DFT results

| formula | system | theory | remark | result |
|---|---|---|---|---|
| Si–C bond-breaking reaction of Si(OH)3-CH2CH2SiH3 (a cluster modeling SiC or SiCO) with OH⁻ in water | 3 extra explicit H2O, [etchant] = 1 M, associative pathway | PBE0-D3(BJ)/SMD//B3LYP-D4 | this method missed its lab check | Gibbs energy of the reactant complex relative to the separated reactants (25 °C) -14.7 kJ/mol; Gibbs energy of the first transition state relative to the separated reactants (Si-O forms, 25 °C) 58.6 kJ/mol; Gibbs energy of the intermediate relative to the separated reactants (adduct, 25 °C) 37.0 kJ/mol; Gibbs energy of the second transition state relative to the separated reactants (Si-C breaks and H transfer, 25 °C) 131.7 kJ/mol; Gibbs energy of the product complex relative to the separated reactants (25 °C) -98.3 kJ/mol |
| aqueous oxidation of the Si-H bond of Si(OSiH3)2(SiH3)-H (a cluster model of silicon's native oxide) by HO2⁻ | 3 extra explicit H2O, [etchant] = 1 M, multistep oxidation pathway | PBE0-D3(BJ)/SMD//B3LYP-D4 | this method missed its lab check | Gibbs energy of the reactant complex relative to the separated reactants (25 °C) 27.0 kJ/mol; Gibbs energy of the intermediate relative to the separated reactants (adduct, 25 °C) -3.1 kJ/mol; Gibbs energy of the second transition state relative to the separated reactants (H-O forms, Si-H breaks, O-O breaks and H transfer, 25 °C) 37.4 kJ/mol; Gibbs energy of the product complex relative to the separated reactants (25 °C) -463.4 kJ/mol |
| the aqueous cleavage of the Ge-O bond of Ge(OH)3-OSi(OH)3 (a cluster model of SiGe's oxide) by F⁻ | 3 further explicit waters, etchant at 1 mol/L, associative path | r²SCAN-D4/SMD//B3LYP-D4 | this method missed its lab check | Gibbs energy of the reactant complex relative to the separated reactants (25 °C) -18.9 kJ/mol; Gibbs energy of the first transition state relative to the separated reactants (Ge-F forms, 25 °C) -6.7 kJ/mol; Gibbs energy of the intermediate relative to the separated reactants (adduct, 25 °C) -20.8 kJ/mol; Gibbs energy of the second transition state relative to the separated reactants (Ge-O breaks, 25 °C) 34.9 kJ/mol; Gibbs energy of the product complex relative to the separated reactants (25 °C) -15.7 kJ/mol |
| Si–N bond cleavage in Si(NH2)3-NHCH3 (a cluster model of SiCN) by H3PO4 in aqueous solution | 3 extra explicit H2O, [etchant] = 1 M, associative pathway | LC-ωPBE-D3(BJ)/SMD//B3LYP-D4 | this method missed its lab check | Gibbs energy of the reactant complex relative to the separated reactants (25 °C) -34.3 kJ/mol; Gibbs energy of the first transition state relative to the separated reactants (Si-O forms and H transfer, 25 °C) -11.4 kJ/mol; Gibbs energy of the first intermediate relative to the separated reactants (adduct, 25 °C) -98.1 kJ/mol; Gibbs energy of the second transition state relative to the separated reactants (H transfer, 25 °C) -74.4 kJ/mol; Gibbs energy of the second intermediate relative to the separated reactants (adduct, 25 °C) -83.9 kJ/mol; Gibbs energy of the third transition state relative to the separated reactants (Si-O forms, 25 °C) -64.3 kJ/mol |
| Si(OSiH3)2(OH)–CH3 + OH⁻(aq) (Si–C cleavage, low-k SiCOH cluster model) | 3 extra explicit H2O, [etchant] = 1 M, associative pathway | r²SCAN-D4/SMD//B3LYP-D4 | this method missed its lab check | Gibbs energy of the reactant complex relative to the separated reactants (25 °C) -14.0 kJ/mol; Gibbs energy of the first transition state relative to the separated reactants (Si-O forms and H transfer, 25 °C) 49.1 kJ/mol; Gibbs energy of the intermediate relative to the separated reactants (adduct, 25 °C) 25.1 kJ/mol; Gibbs energy of the second transition state relative to the separated reactants (Si-C breaks and H transfer, 25 °C) 125.5 kJ/mol; Gibbs energy of the product complex relative to the separated reactants (25 °C) -104.5 kJ/mol |
| wet-chemical scission of the organosilicate low-k model compound SiF3–CH3 at its Si–C bond by OH⁻ plus N(CH3)4⁺ in aqueous medium | 3 additional explicit water molecules, 1 M preassociated etchant, associative pathway | LC-ωPBE-D3(BJ)/SMD//B3LYP-D4 | this method missed its lab check | Gibbs energy of the reactant complex relative to the separated reactants (25 °C) 35.8 kJ/mol; Gibbs energy of the first transition state relative to the separated reactants (Si-O forms and H transfer, 25 °C) 43.1 kJ/mol; Gibbs energy of the intermediate relative to the separated reactants (adduct, 25 °C) -51.3 kJ/mol; Gibbs energy of the second transition state relative to the separated reactants (Si-O forms, Si-C breaks and H transfer, 25 °C) 95.2 kJ/mol; Gibbs energy of the product complex relative to the separated reactants (25 °C) -147.8 kJ/mol |
| the aqueous cleavage of the B-O bond of B(OH)2-OSi(OH)3 (a cluster model of borosilicate glass) by H3PO4 | 2 further explicit waters, etchant at 1 mol/L, associative path | r²SCAN-D4/SMD//B3LYP-D4 | this method missed its lab check | Gibbs energy of the reactant complex relative to the separated reactants (25 °C) 4.2 kJ/mol; Gibbs energy of the first transition state relative to the separated reactants (B-O forms, 25 °C) 27.1 kJ/mol; Gibbs energy of the first intermediate relative to the separated reactants (adduct, 25 °C) 18.3 kJ/mol; Gibbs energy of the second intermediate relative to the separated reactants (adduct, 25 °C) 37.3 kJ/mol; Gibbs energy of the third transition state relative to the separated reactants (B-O breaks, 25 °C) 49.2 kJ/mol; Gibbs energy of the product complex relative to the separated reactants (25 °C) 22.5 kJ/mol |
| aqueous oxidation of the Si-H bond of Si(OSiH3)2(SiH3)-H (a cluster model of silicon's native oxide) by peracetic acid | 3 extra explicit H2O, [etchant] = 1 M, multistep oxidation pathway | LC-ωPBE-D3(BJ)/SMD//B3LYP-D4 | this method missed its lab check | Gibbs energy of the reactant complex relative to the separated reactants (25 °C) 27.3 kJ/mol; Gibbs energy of the first transition state relative to the separated reactants (Si-O forms and 2 H transfers, 25 °C) 66.1 kJ/mol; Gibbs energy of the intermediate relative to the separated reactants (adduct, 25 °C) 63.2 kJ/mol; Gibbs energy of the second transition state relative to the separated reactants (H-O forms, Si-H breaks, O-O breaks and H transfer, 25 °C) 114.5 kJ/mol; Gibbs energy of the product complex relative to the separated reactants (25 °C) -438.9 kJ/mol |
| aqueous Ga-As scission with OH⁻ as the etching species (Ga(OH)2(H2O)-AsH2 cluster for GaAs) | 1 M etchant, +6 explicit H2O, hydrolytic cleavage | LC-ωPBE-D3(BJ)/SMD//B3LYP-D4 | this method missed its lab check; includes the metal's uptake of water; the metal may hold too few waters | Gibbs energy of the reactant complex relative to the separated reactants (25 °C) -53.4 kJ/mol; Gibbs energy of the intermediate relative to the separated reactants (with the bond broken and no new group other than water on the metal, 25 °C) 19.3 kJ/mol; Gibbs energy of the second transition state relative to the separated reactants (H transfer, 25 °C) 18.7 kJ/mol; Gibbs energy of the product complex relative to the separated reactants (25 °C) -50.9 kJ/mol |
| nucleophilic cleavage of the Si–Cl bond in Si(SiH3)3–Cl (a cluster model for Si following a halogen etch) by the F⁻ anion in aqueous media | 3 extra explicit H2O, [etchant] = 1 M, associative pathway | ωB97M-V/SMD//B3LYP-D4 | this method missed its lab check | Gibbs energy of the reactant complex relative to the separated reactants (25 °C) 29.4 kJ/mol; Gibbs energy of the intermediate relative to the separated reactants (adduct, 25 °C) -23.9 kJ/mol; Gibbs energy of the product complex relative to the separated reactants (25 °C) -35.7 kJ/mol |
| Ga–N bond cleavage in Ga(OH)2(H2O)-NH2 (a cluster model of GaN) by HBr in aqueous solution | pathway with the new ligand coordinating to the metal first, 3 additional explicit waters, preformed etchant complex at 1 mol/L | r²SCAN-D4/SMD//B3LYP-D4 | this method missed its lab check; includes the metal's uptake of water; the metal may hold too few waters | Gibbs energy of the reactant complex relative to the separated reactants (25 °C) -18.5 kJ/mol; Gibbs energy of the first transition state relative to the separated reactants (Ga-Br forms, 25 °C) -13.5 kJ/mol; Gibbs energy of the intermediate relative to the separated reactants (with the bond whole and a new group other than water on the metal, 25 °C) -23.5 kJ/mol; Gibbs energy of the second transition state relative to the separated reactants (Ga-N breaks, 25 °C) 13.2 kJ/mol; Gibbs energy of the product complex relative to the separated reactants (25 °C) -32.7 kJ/mol |
| breaking of the Si–F bond in Si(OH)F2-F by aqueous OH⁻ | 3 extra explicit H2O, [etchant] = 1 M, associative pathway | r²SCAN-D4/SMD//B3LYP-D4 | this method missed its lab check | Gibbs energy of the reactant complex relative to the separated reactants (25 °C) -49.3 kJ/mol; Gibbs energy of the first transition state relative to the separated reactants (Si-O forms and 2 H transfers, 25 °C) -8.4 kJ/mol; Gibbs energy of the intermediate relative to the separated reactants (adduct, 25 °C) -72.7 kJ/mol; Gibbs energy of the second transition state relative to the separated reactants (Si-F breaks, 25 °C) -42.2 kJ/mol; Gibbs energy of the product complex relative to the separated reactants (25 °C) -65.9 kJ/mol |
| aqueous oxidation of the Si-Ge bond of SiH-Ge at a corner of a ten-atom cage cut from silicon and capped with H, as on a (111) face, with Si elsewhere (a cluster model of SiGe) by H2O2 | 3 extra explicit H2O, [etchant] = 1 M, multistep oxidation pathway | r²SCAN-D4/SMD//B3LYP-D4 | this method missed its lab check | Gibbs energy of the reactant complex relative to the separated reactants (25 °C) 28.9 kJ/mol; Gibbs energy of the intermediate relative to the separated reactants (adduct, 25 °C) 83.7 kJ/mol; Gibbs energy of the second transition state relative to the separated reactants (Ge-O forms, Si-Ge breaks, O-O breaks and H transfer, 25 °C) 90.7 kJ/mol; Gibbs energy of the product complex relative to the separated reactants (25 °C) -366.9 kJ/mol |
| splitting of the germanium–hydrogen bond of Ge(GeH3)2(SiH3)–H (a cluster mimicking SiGe) by the HF2⁻ anion in water | microsolvated by 3 additional H2O, c(etchant) = 1 mol/L, direct path without an adduct | PBE0-D3(BJ)/SMD//B3LYP-D4 | this method missed its lab check | Gibbs energy of the reactant complex relative to the separated reactants (25 °C) 27.0 kJ/mol; Gibbs energy of the transition state relative to the separated reactants (Ge-F forms, Ge-H breaks and H transfer, 25 °C) 136.4 kJ/mol; Gibbs energy of the product complex relative to the separated reactants (25 °C) 46.2 kJ/mol |
| the aqueous cleavage of the Si-O bond of Si(OH)3-OPO(OH)2 (a cluster model of phosphosilicate glass) by water (helped by H3PO4) | 3 further explicit waters, etchant at 1 mol/L, associative path | r²SCAN-D4/SMD//B3LYP-D4 | this method missed its lab check | Gibbs energy of the reactant complex relative to the separated reactants (25 °C) -25.8 kJ/mol; Gibbs energy of the first transition state relative to the separated reactants (Si-O forms, 25 °C) 25.6 kJ/mol; Gibbs energy of the first intermediate relative to the separated reactants (adduct, 25 °C) 10.9 kJ/mol; Gibbs energy of the second intermediate relative to the separated reactants (adduct, 25 °C) 17.3 kJ/mol; Gibbs energy of the third transition state relative to the separated reactants (Si-O breaks, 25 °C) 21.5 kJ/mol; Gibbs energy of the product complex relative to the separated reactants (25 °C) -13.5 kJ/mol |
| the aqueous cleavage of the Si-O bond of SiF3-OB(OH)3⁻ (a cluster model of borosilicate glass) by HF2⁻ | 3 further explicit waters, etchant at 1 mol/L, associative path | PBE0-D3(BJ)/SMD//B3LYP-D4 | this method missed its lab check; continuum solvation is poor at so high a charge | Gibbs energy of the reactant complex relative to the separated reactants (25 °C) 28.9 kJ/mol; Gibbs energy of the first transition state relative to the separated reactants (Si-F forms, 25 °C) 38.7 kJ/mol; Gibbs energy of the first intermediate relative to the separated reactants (adduct, 25 °C) -2.3 kJ/mol; Gibbs energy of the second transition state relative to the separated reactants (Si-O forms and H transfer, 25 °C) 29.1 kJ/mol; Gibbs energy of the second intermediate relative to the separated reactants (adduct, 25 °C) 4.5 kJ/mol; Gibbs energy of the third transition state relative to the separated reactants (H transfer, 25 °C) 1.4 kJ/mol |
| aqueous cleavage of the Si-C bond of Si(OH)3-CH2SiH3 (a cluster model of SiC or SiCO) by OH⁻ with N(CH3)4⁺ | 3 additional explicit water molecules, 1 M preassociated etchant, associative pathway | PBE0-D3(BJ)/SMD//B3LYP-D4 | this method missed its lab check | Gibbs energy of the reactant complex relative to the separated reactants (25 °C) -17.9 kJ/mol; Gibbs energy of the first transition state relative to the separated reactants (Si-O forms, 25 °C) 49.8 kJ/mol; Gibbs energy of the intermediate relative to the separated reactants (adduct, 25 °C) 27.3 kJ/mol; Gibbs energy of the second transition state relative to the separated reactants (Si-C breaks and H transfer, 25 °C) 91.2 kJ/mol; Gibbs energy of the product complex relative to the separated reactants (25 °C) -91.5 kJ/mol |
| the aqueous oxidation of the Si-Si bond of SiH2F-SiH3 (a cluster model of silicon) by H2O2 | 3 further explicit waters, etchant at 1 mol/L, multistep oxidation | ωB97M-V/C-PCM//B3LYP-D4 | this method missed its lab check | Gibbs energy of the reactant complex relative to the separated reactants (25 °C) 22.9 kJ/mol; Gibbs energy of the first transition state relative to the separated reactants (Si-O forms and 2 H transfers, 25 °C) 57.9 kJ/mol; Gibbs energy of the intermediate relative to the separated reactants (adduct, 25 °C) 50.0 kJ/mol; Gibbs energy of the second transition state relative to the separated reactants (2 Si-O bonds form, Si-Si breaks, O-O breaks and 2 H transfers, 25 °C) 98.5 kJ/mol; Gibbs energy of the product complex relative to the separated reactants (25 °C) -514.0 kJ/mol |
| the aqueous cleavage of the Si-O bond of Si(OSiH3)2Cl-OSiH3 (a cluster model of SiO2) by H3PO4 | 3 further explicit waters, etchant at 1 mol/L, associative path | r²SCAN-D4/SMD//B3LYP-D4 | this method missed its lab check | Gibbs energy of the reactant complex relative to the separated reactants (25 °C) 33.4 kJ/mol; Gibbs energy of the first transition state relative to the separated reactants (Si-O forms, 25 °C) 53.3 kJ/mol; Gibbs energy of the intermediate relative to the separated reactants (adduct, 25 °C) 42.0 kJ/mol; Gibbs energy of the second transition state relative to the separated reactants (Si-O breaks and H transfer, 25 °C) 68.9 kJ/mol; Gibbs energy of the product complex relative to the separated reactants (25 °C) 39.1 kJ/mol |
| reaction SiH2(SiH3)-SiH3 + H2O (Si-Si cleavage, aqueous, Si cluster model) | direct reaction in pure water with 3 more waters included explicitly, no intermediate adduct | PBE0-D3(BJ)/SMD//B3LYP-D4 | this method missed its lab check | Gibbs energy of the reactant complex relative to the separated reactants (25 °C) 18.5 kJ/mol; Gibbs energy of the transition state relative to the separated reactants (Si-O forms, Si-Si breaks and 4 H transfers, 25 °C) 128.6 kJ/mol; Gibbs energy of the product complex relative to the separated reactants (25 °C) -26.1 kJ/mol |
| aqueous cleavage of the Si-O bond of Si(CH3)3-OSi(OH)3 (a cluster model of a silylated oxide or low-k film) by water (helped by ethylenediamine) | 3 extra explicit H2O, [etchant] = 1 M, associative pathway | ωB97M-V/SMD//B3LYP-D4 | this method missed its lab check | Gibbs energy of the reactant complex relative to the separated reactants (25 °C) 3.5 kJ/mol; Gibbs energy of the first transition state relative to the separated reactants (Si-O forms, 25 °C) 89.0 kJ/mol; Gibbs energy of the intermediate relative to the separated reactants (adduct, 25 °C) 73.8 kJ/mol; Gibbs energy of the second transition state relative to the separated reactants (Si-O breaks, 25 °C) 74.6 kJ/mol; Gibbs energy of the product complex relative to the separated reactants (25 °C) 18.1 kJ/mol |
| HF-assisted hydrolysis of the Si–N bond in the silicon nitride cluster model Si(NH2)3-N(SiH3)2 in aqueous solution | 3 extra explicit H2O, [etchant] = 1 M, associative pathway | r²SCAN-D4/SMD//B3LYP-D4 | this method missed its lab check | Gibbs energy of the reactant complex relative to the separated reactants (25 °C) -6.2 kJ/mol; Gibbs energy of the first transition state relative to the separated reactants (Si-O forms, 25 °C) 26.8 kJ/mol; Gibbs energy of the first intermediate relative to the separated reactants (adduct, 25 °C) -6.8 kJ/mol; Gibbs energy of the second transition state relative to the separated reactants (2 H transfers, 25 °C) -0.1 kJ/mol; Gibbs energy of the second intermediate relative to the separated reactants (adduct, 25 °C) -5.6 kJ/mol; Gibbs energy of the third transition state relative to the separated reactants (2 H transfers, 25 °C) -0.9 kJ/mol |
| Si–N bond cleavage in the silicon nitride cluster model Si(NHSiH3)2F-NHSiH3 by two HF molecules in aqueous solution | 3 additional explicit water molecules, 1 M preassociated etchant, associative pathway | ωB97M-V/C-PCM//B3LYP-D4 | this method missed its lab check | Gibbs energy of the reactant complex relative to the separated reactants (25 °C) 44.5 kJ/mol; Gibbs energy of the first transition state relative to the separated reactants (Si-F forms, 25 °C) 50.6 kJ/mol; Gibbs energy of the first intermediate relative to the separated reactants (adduct, 25 °C) -2.5 kJ/mol; Gibbs energy of the second intermediate relative to the separated reactants (adduct, 25 °C) 8.2 kJ/mol; Gibbs energy of the second transition state relative to the separated reactants (Si-N breaks, 25 °C) 20.1 kJ/mol; Gibbs energy of the product complex relative to the separated reactants (25 °C) -58.1 kJ/mol |
| aqueous cleavage of the Ge-H bond of GeH(GeH3)2-H (a cluster model of germanium) by HO2⁻ (keeping its O-O bond) | microsolvated by 3 additional H2O, c(etchant) = 1 mol/L, direct path without an adduct | ωB97M-V/SMD//B3LYP-D4 | this method missed its lab check | Gibbs energy of the reactant complex relative to the separated reactants (25 °C) 16.0 kJ/mol; Gibbs energy of the transition state relative to the separated reactants (Ge-O forms, Ge-H breaks and H transfer, 25 °C) 132.5 kJ/mol; Gibbs energy of the product complex relative to the separated reactants (25 °C) 20.3 kJ/mol |